Simulation summary

[PBEsol+DMFT] GaPd2LaGe (100) surface (P4/nmm, tetragonal), slab thickness = 4.3 Å: largest screened d-shell local moment in the paramagnetic phase = 0.019 μB, largest instantaneous d-shell moment m_inst = 0.771 μB, quasiparticle mass enhancement factor m*/mb = 1.008
[DFT-HSE06] BiIn4Te2 (I41/amd, tetragonal): calculated E_LUMO − E_HOMO = 0.000 eV
[HISS] Zn3CuPt (001) surface (C2/c, monoclinic), slab thickness = 6.5 Å: N(E) within ~0.2 eV of EF = 0.248 states/eV per atom
[DFT-PBEsol] Ni4La2MgSb3 (P-4m2, tetragonal): N(E) within ~0.4 eV of EF = 0.577 states/eV per atom
[DFT (LDA)] NiZr4Ge (100) surface (I422, tetragonal), slab thickness = 9.7 Å (remark: doubtful: it includes the strain energy of another functional's geometry): surface energy γ = 2.28 J/m2
[r2SCAN+SOC] SnZrHfN (P-6m2, hexagonal), Zr_i^{×} defect, 32 atoms per supercell: N(E) within ~0.4 eV of EF = 0.419 states/eV per atom
[DFT-HSE06] Ca2Pt2In (C2/c), (010) surface, 8.5 Å film: N(E) within ~0.2 eV of EF = 0.357 states/eV per atom
[r2SCAN+D3(BJ)-ATM] ordered Cd0.75Zn0.25Se0.75Te0.25 (Pm, monoclinic), Zn_Cd^{×} defect (site 1 of 3), 32-atom supercell, elemental reference states: formation energy = -0.05 eV
[mBEEF] Zr5P2Se4 (C2/m, monoclinic), Pb_Zr defect (site 1 of 3), sublattice concentration 1/15 (remark: doubtful: it includes the strain energy of another functional's geometry): substitution energy E_sub = 3.36 eV
[DFT-HSE06] Ti4Ni7Ge6 (Im-3m), Zn substituting for Ni (6-fold site), 1 in 14: N(E) within ~0.4 eV of EF = 0.604 states/eV per atom
[HSE03+SOC] Zr3TiNb2Sn2Pb (Amm2): N(E) within ~0.4 eV of EF = 0.744 states/eV per atom
[DFT-HSE06] Pb4Ni3La4 (R3, rhombohedral), Ni_Pb^{×} defect (7-fold site), 33-atom supercell, elemental reference states (remark: doubtful: it includes the strain energy of another functional's geometry): formation energy = -0.33 eV
[DFT-HSE06] CaPt3P (C2/m), neutral Ca vacancy, 30-atom cell, from the pure elements (remark: doubtful: it includes the strain energy of another functional's geometry): formation energy = 3.94 eV
[rev-vdW-DF2] BiSn2LiSe4 (P2/m, monoclinic), Bi_Sn^{×} defect (site 1 of 2), 32-atom supercell, elemental reference states (remark: doubtful: it includes the strain energy of another functional's geometry): formation energy = 0.63 eV
[DFT-PBEsol] Heusler MnCo2Si (Fm-3m), In substituting for Co, 25% In: ⟨d⟩ from the doped site to its 8 NNs = 2.756 Å, volumetric strain based on volume per atom = 18.62 %
[HLE16] HfGeO4 (hafnium germanate) (P4/nbm, tetragonal) (remark: doubtful): harmonic mean of the directional hole effective masses = 5.271 m₀
[PET-OMAD-S (machine-learned potential)] ordered W0.75Mo0.25Ge0.5Si1.5 (Pm, monoclinic), Va_Si^{×} defect (next to 4 Ge, 1 Mo, 1 Si and 4 W), 24-atom supercell, elemental reference states: formation energy = 1.86 eV
[MACE-MPA-0 (machine-learned potential)] ordered KAuSe0.25S1.75 (Imm2, orthorhombic): formation enthalpy = -0.58 eV/atom
[DFT-PBEsol] Al10Cu2PtAg3 (Amm2, orthorhombic): calculated bandgap energy = 0.00 eV
[PBEsol+DMFT] MoTa4S10 (R3m, rhombohedral), vanadium incorporated on the Ta sublattice (site 4 of 4), doped with 8.33% vanadium: largest screened d-shell local moment in the paramagnetic phase = 1.226 μB, largest instantaneous d-shell moment m_inst = 2.071 μB
[DFT (LDA)] Zr2Mg3 (R-3m, rhombohedral): N(E) within ~0.4 eV of EF = 0.766 states/eV per atom
[DFT-HSE06] HfGa2CdO6 (11-20) surface (P-3m1, trigonal), slab thickness = 3.4 Å: calculated direct gap Eg,dir = 4.144 eV
[MS-B86bl] Zn2TiO4 (dizinc titanate) (Fd-3m, cubic), Va_Ti^{×} defect, 28 atoms per supercell: total spin magnetic moment of the cell = 4 μB, highest spin magnetic moment among all atomic sites = 0.628 μB
[DFT-HSE06] ordered ZrCuSiAs0.5P0.5 (P4mm, tetragonal), Va_P^{×} defect, 32-atom supercell, elemental reference states (remark: doubtful: it includes the strain energy of another functional's geometry): formation energy = 2.71 eV
[r2SCAN+SOC] ZnCo4 (110) surface (I4/m, tetragonal), slab thickness = 3.9 Å: work function Φ = 4.56 eV
[r2SCAN+SOC] NbZr3C4 (Cmmm, orthorhombic), Va_Zr^{×} defect (site 1 of 2), 32 atoms per supercell: N(E) within ~0.4 eV of EF = 0.218 states/eV per atom
[DFT-PBEsol] In2BaTe4 (P4/nbm, tetragonal), Va_Te^{×} defect, 28-atom supercell, elemental reference states: formation energy = 1.63 eV
[MS-PBEl] Hf2TaS5Te (Cm), sheet, 2 layers: N(E) within ~0.2 eV of EF = 0.337 states/eV per atom
[TM] InMg5 (100) surface (Amm2, orthorhombic), slab thickness = 6.5 Å (remark: doubtful: it includes the strain energy of another functional's geometry): surface energy γ = 0.91 J/m2
[optPBE-vdW] BaZnP2O7 (barium zinc diphosphate) (P-1, triclinic), Ga_Zn defect, sublattice concentration 1/4: total spin magnetic moment of the cell = 1 μB, highest spin magnetic moment among all atomic sites = 0.436 μB
[PET-OMat-S (machine-learned potential)] NiScMg (P4/mmm, tetragonal): volume = 17.9 Å³/atom
[DFT-HSE06] MgYSc4Se8 (R3m): N(E) within ~0.4 eV of EF = 0.413 states/eV per atom